ZrTaCo₄ [F4̄3m, cubic]
functional: GGA-PBEsol
mean atomic volume: 12.7 Å³ per atom

Ta₂MoGa₂ [P4/mbm, tetragonal]
functional: PET-OMAD-S (machine-learned potential)
mean atomic volume: 15.7 Å³ per atom

Cu₂CaSiTe₄ [Fmm2, orthorhombic]
functional: HSE
mean atomic volume: 29.8 Å³ per atom

HfTi₂Bi [P2₁/m, monoclinic]
functional: PET-MAD-S 1.6 (machine-learned potential)
mean atomic volume: 20.6 Å³ per atom